Computed values

near-interface V_C for SiO2 on polar-face 4H-SiC (model 3), 0.7 Å into the 4H-SiC from interface 2, the C face, (000-1), of 4H-SiC against SiO2, at a site bonded to 4 Si by hybrid DFT (HSE06) (remark: one site in one model; a metastable level; this method missed its lab check) → Franck–Condon level for -1 → -2 above the valence band top of 4H-SiC 3.64 eV, Franck-Condon relaxation energy in charge state -2 after the vertical transition from -1 0.61 eV, Franck–Condon level for -2 → -1 above the valence band top of 4H-SiC 2.42 eV, Franck-Condon relaxation energy in charge state -1 after the vertical transition from -2 0.60 eV, configuration coordinate displacement ΔQ for the -1/-2 transition 2.3 amu^½ Å